Simulation summary

With HSE06, we obtain for a thin (010)-oriented layer of Y3Sc2InN6 (approximately 7 Å in thickness, {110}-oriented in the parent tetragonal frame, gallium in place of the outermost yttrium) (remark: doubtful: the step to a band edge, which was taken from another method's bands, may not hold here) an electron work function of 5.3 eV. Calculations on WMoSe2Te2 (space group P3m1) (with +2.25% equibiaxial strain applied parallel to (0001)) with HSE06@PBE yield a calculated largest Eg near the Fermi energy of 1.094 eV and a calculated E_LUMO − E_HOMO of 1.094 eV. With WC, we obtain for gold at the palladium position (Au_Pd) in Hf2PdAl3 (space group R-3m) (substituted fraction x = 1/4) a density of states within about 0.4 eV of the Fermi energy of 0.770 states/eV per atom. Calculations on iron at the molybdenum position (Fe_Mo) in 2H-MoSe2 (substituted fraction x = 1/8) with PBE+D3(BJ) yield a cell length a of 3.280 Å, a lattice constant c of 12.66 Å, a mean distance between the dopant and its 6 nearest neighbours of 2.454 Å and a lattice volume change on a per-atom basis of -0.348 %. With PBE+D3(BJ), we obtain for a two-dimensional crystal of CdI2-type CoO2 (thickness of 2 layers) a net spin moment of 0.3 μB/atom. With LAK, we obtain for Ge2HfSi3N8 (space group Pm) (remark: doubtful: it includes the strain energy of another functional's geometry) a mixing energy relative to GeSi2N4 and GeHf2N4 in the P21/m structure of 95.43 meV per atom. With LDA, we obtain for Li6MnCl8 (space group Fm-3m) an average volume per atom of 17 Å^3/atom. With rev-vdW-DF2, we obtain for a (001) slab of eta-AuSn4 (space group Ccce) (10.0 Å thin film) (remark: doubtful) a density of states within about 0.2 eV of the Fermi energy of 0.469 states/eV per atom. With PBE, we obtain for PtCuAl4 (space group P4/mmm) a lowest optical phonon frequency at Γ (imaginary shown as negative) of 107.3 1/cm. Calculations on the (100) surface of HfO2 (space group P42/nmc) (7.2 Å film) with PBE yield a VBM depth below vacuum of 5.8 eV. Calculations on a (100) slab of ordered Si0.5Ge0.5O2 (space group Cmmm) (12.3 Å thin film) with PBE yield a mean nearest-neighbour distance of 1.791 Å, a z_max − z_min of the slab's atomic positions of 11.90 Å and a separation of the closest pair of atoms of 1.708 Å. Calculations on the (11-20) surface of HfSiC2 (space group P3m1) (4.9 Å film) with PBEsol yield a mean nearest-neighbour distance of 1.939 Å, a z_max − z_min of the slab's atomic positions of 3.609 Å and a separation of the closest pair of atoms of 1.791 Å. Calculations on a thin (001)-oriented layer of ScAu2 (about 13 Å thick, with copper in place of the outermost gold) with PBEsol+SOC yield an electron work function of 4.6 eV. Calculations on a thin (110)-oriented layer of BN (about 8 Å thick, with aluminum in place of the outermost boron) with r2SCAN yield an EA of 2.5 eV. Calculations on a neutral carbon interstitial (C_i) in CoNi2S4 (space group I41/amd) (28-site supercell, all Δμ = 0 relative to the elemental phases) with PBEsol yield a formation energy E_f of 3.1 eV. Calculations on a (100) slab of MnP-type NiSi (10.4 Å thin film) with PBE yield an electron work function of 4.8 eV. Experiment gives NiSi (Pnma) a work function of 4.84 eV (approximate value). Calculations on a two-dimensional crystal of Ta2PdS6 (space group C2/m) (1 monolayer) with LDA yield a formation energy per atom of -1.0 eV atom⁻¹. Calculations on ordered WSe1.5Te0.5 (space group Pmn21) with PBE+D3(BJ) yield a bulk modulus of 55 GPa. Calculations on Al2Ga6PAs7 (space group Cm) with PBE yield an average distance between Ga and its 4 nearest neighbours of 2.475 Å and an average distance between Al and its 4 nearest neighbours of 2.473 Å. Calculations on NaLiCrO4 (space group Cmcm) with PET-OMAD-S (machine-learned potential) yield a G_VRH of 16.91 GPa, an isotropic Young's modulus in the Voigt–Reuss–Hill (VRH) scheme of 44.99 GPa and a highest Γ-point phonon frequency of the simulation cell of 941.5 1/cm. Calculations on a two-dimensional crystal of ordered AlSe0.5S0.5 with HSE03 yield a calculated largest Eg near the Fermi energy of 2.652 eV and a calculated E_LUMO − E_HOMO of 2.652 eV. Calculations on a neutral Li interstitial in TiSn2Se6 (space group P-3m1) (36-atom cell) with PBE+D3(BJ) yield a calculated E_LUMO − E_HOMO of 0.000 eV. Calculations on titanium at the yttrium position (Ti_Y) in YRu3AlSi (space group P-6m2) (substituted fraction x = 1/6) with PET-OMAD-S (machine-learned potential) yield an energy of substitution of 2.0 eV. With revTPSS, we obtain for a (0001) slab of SrCd2As2 (space group P-3m1) (14.7 Å thin film) a calculated energy gap of 0.4 eV. Calculations on ScIn5Y2N8 (space group Pm) with PBEsol yield a conduction-band effective mass of 0.13 mₑ. With rVV10, we obtain for antimony at the tungsten position (Sb_W) (next to 4 Se, 2 Te and 2 W) in W3MoSe4Te4 (space group Pm) (substituted fraction x = 1/6) an energy of substitution of 2.0 eV. With optB86b-vdW, we obtain for a neutral titanium vacancy (V_Ti) in TiTaC2 (space group R-3m) (periodic cell with 32 atoms) a density of states within about 0.4 eV of the Fermi energy of 0.260 states/eV per atom. Calculations on Ti2TaVO8 (space group P1) with SevenNet-0 (machine-learned potential) yield an average volume per atom of 11 Å^3/atom. With PBEsol, we obtain for ZrMoN2 (space group P3m1) a cell length a of 2.978 Å and a lattice constant c of 5.579 Å. With PBE, we obtain for the (0001) surface of hcp Fe (space group P63/mmc) (5.7 Å film) (remark: doubtful) a specific surface energy of 2.8 J/m². In experiments on Fe (phase not stated), the mean surface energy is 2 J/m² (at elevated temperature). With SevenNet-0 (machine-learned potential), we obtain for Nb3Co8 (space group C2/m) an average volume per atom of 12 Å^3/atom. Calculations on a neutral vanadium-on-tantalum antisite defect in TaNbVN3 (space group P3m1) (periodic cell with 24 atoms) with LDA yield an average outward movement of the atoms coordinating the defect site of -0.035 Å and a largest displacement of a host atom of 0.037 Å.